BeCd4Se5 (I-4, tetragonal) by PET-OMAD-S+D3(BJ) (machine-learned potential) => elastic constant C44 26.34 GPa, Poisson's ratio (Hill average) 0.358, longitudinal speed of sound in a polycrystal 3.828 km/s, transverse speed of sound in a polycrystal 1.799 km/s, elastic Debye temperature 207.4 K